First-principles data

Crystal	Case	Method	Remark	Result
Si(111):F with a single F on every topmost Si atom	Zr atom (in Cl3Zr; bonded to 3 Cl, and to 2 F of the surface) of reacted ZrCl4 (split into Cl3FZr (with F from the slab, on F) and Cl (on Si)), adsorption density 0.87 nm⁻²	HSE06 ΔSCF on r2SCAN+rVV10 geometries	not checked against measurements; an idealized termination; other products may be lower; less sure, as electrons probably drifted into a level that the hole pulls down; less sure for a transition metal in a compound	Zr 3d5/2 BE shift from Zr with 4 bonded Cl neighbors in ZrCl4 vapor -0.53 eV
bare monoclinic ZrO2(-111)	surface Zr atom (bonded to 6 O, and to Se of the adsorbate; 0.8 Å below the adsorbate-free surface's top heavy atom; one of 2 alike) beside reacted H2Se (split into HSe (on Zr) and H (on O)), coverage 0.75 per nm²	PBEsol ΔSCF on r2SCAN+rVV10 geometries	its lab check passed, but had no case like this; other products may be lower; less sure for a transition metal in a compound	zirconium 3d5/2 core-electron binding energy shift (ΔCEBE) from the same level in the substrate -0.23 eV
Ge(100)-(2×1), with one OH and one H on each dimer, and every OH on the same side of the row	Zr atom (in C9H17N2Zr; bonded to 2 N and 5 C, and to O of the surface) of the adsorbed product of the step O-H* + ZrCp(NMe2)3 → O-Zr(C5H5)(NMe2)2* + HNMe2, coverage 0.78 per nm²	r2SCAN ΔSCF on r2SCAN+rVV10 geometries	not checked against measurements; the product may have lower forms; less sure for a transition metal in a compound	core-electron binding-energy shift, Zr 3d5/2, relative to Zr bonded to 3 N and 5 C in ZrCp(NMe2)3 gas -0.27 eV; initial-state part of the Zr 3d5/2 shift (relative to Zr bonded to 3 N and 5 C in gaseous ZrCp(NMe2)3) 0.78 eV; final-state (screening) part of the Zr 3d5/2 shift (relative to Zr bonded to 3 N and 5 C in gaseous ZrCp(NMe2)3) -1.05 eV
pristine anatase TiO2(101)	Zr atom (bonded to 4 Cl, and to 3 O of the surface) of intact adsorbed ZrCl4, adsorption density 0.86 nm⁻²	PBEsol ΔSCF on r2SCAN+rVV10 geometries	not checked against measurements; less sure for a transition metal in a compound	Zr 3d5/2 BE shift from Zr with 4 bonded Cl neighbors in ZrCl4 vapor -1.74 eV
hydroxylated monoclinic HfO2(-111), with 2.3 terminal OH, 2.3 bridging OH and 2.3 H2O per nm²	Zr atom (in C8H26N4Zr; bonded to 4 N, and to O of the surface) of reacted Zr(NMe2)4 (turned into C8H26N4Zr (with H2 from the slab, on O)), coverage 0.76 per nm²	r2SCAN ΔSCF on r2SCAN+rVV10 geometries	not checked against measurements; other products may be lower; less sure for a transition metal in a compound	ΔEB(Zr 3d5/2) vs. Zr bonded to 4 N in the free Zr(NMe2)4 molecule 1.19 eV; initial-state part of the Zr 3d5/2 shift (relative to Zr bonded to 4 N in gaseous Zr(NMe2)4) 1.96 eV; final-state (screening) part of the Zr 3d5/2 shift (relative to Zr bonded to 4 N in gaseous Zr(NMe2)4) -0.77 eV
(111)-oriented TiN with one NH on every N site of the next growth layer	Zr atom (bonded to 4 Cl, and to 3 N of the surface) of intact adsorbed ZrCl4, adsorption density 1.08 nm⁻²	PBEsol ΔSCF on r2SCAN+rVV10 geometries	not checked against measurements; an idealized termination; less sure for a transition metal in a compound	work-function-corrected Zr 3d5/2 binding energy shift vs. Zr with 4 bonded Cl neighbours in ZrCl4 vapour (Φ of the adsorbate-free surface added) -5.26 eV